DFT results

formula, space group, case, theory, remark, result
Bi2Ge2O7, C2/m, -, mTASK, -, calculated lowest direct band-gap energy E_dir 3.469 eV
Ge6Se5Te, C2/m, -, MACE-MPA-0 (machine-learned potential), -, heat of formation -0.19 eV atom⁻¹
In3Ga2NiLu3, P-62m, -, PET-OMat-S (machine-learned potential), -, heat of formation -0.53 eV atom⁻¹
Al2Pt4MnMo, P4mm, -, PBEsol+DMFT, -, largest long-lived d-shell local moment in the paramagnetic state 3.677 μB; max. instantaneous d moment 3.809 μB
CaOF, C2/m, -, optPBE-vdW, doubtful, harmonic average of the effective mass of holes over crystal directions 7.863 m0
Pb2CdCa4, R-3m, -, DFT (r2SCAN), -, Hill-averaged shear modulus G_H 24.29 GPa; E_VRH 58.50 GPa; stiffness matrix element C11 66.37 GPa; stiffness matrix element C12 17.54 GPa; stiffness matrix element C13 15.72 GPa; stiffness matrix element C33 65.94 GPa
Bi2ZnAuLa, P3m1, -, DFT (PBEsol), without LO-TO splitting, top zone-centre optical mode 155 cm^-1
Nb4CdCaO12, C2/m, -1% [010] uniaxial strain, DFT (PBEsol), doubtful, harmonic average of the effective mass of holes over crystal directions 1.359 m0
ScGdSi, I4/mmm, -, DFT (PBEsol), -, atomic volume 22.4 Å3/atom
CoN (cobalt mononitride), F-43m, +1% (110) biaxial strain, BLYP, -, average DOS within approximately ±0.2 eV of the Fermi level 0.790 states/eV per atom; Fermi-surface average of v_F 4.633 10⁵ m/s; strain-induced change in total energy 1.585 meV/atom; average in-plane stress (tensile positive) 2.626 GPa
C5Cl2BrI2N, P2_1/c, -, rVV10, -, harmonic average of the effective mass of holes over crystal directions 1.800 m0; Hill-averaged shear modulus G_H 5.20 GPa; E_VRH 13.94 GPa; Poisson's ratio (Hill) 0.339
In2PtPdZr2Mg2, P-4m2, -, DFT (r2SCAN), -, average DOS within approximately ±0.2 eV of the Fermi level 0.345 states/eV per atom
ordered AlP0.125As0.375Sb0.5, C2, +0.75% [010] uniaxial strain, DFT (r2SCAN), -, harmonic average of the effective mass of holes over crystal directions 0.333 m0; strain-induced change in total energy 0.308 meV/atom; uniaxial stress σ (positive in tension) 0.524 GPa
Cr2C (dichromium carbide), Pnnm, -, revTPSS, -, average DOS within approximately ±0.2 eV of the Fermi level 0.899 states/eV per atom
Sn2PbSe3, Immm, +0.75% (001) biaxial strain, PET-OMat-S (machine-learned potential), -, strain-induced change in total energy 0.776 meV/atom; average in-plane stress (tensile positive) 0.586 GPa
FeMn, P-6m2, "ordered, space group P-6m2, 64% unlike pairs", MACE-MPA-0 (machine-learned potential), -, heat of formation 0.12 eV atom⁻¹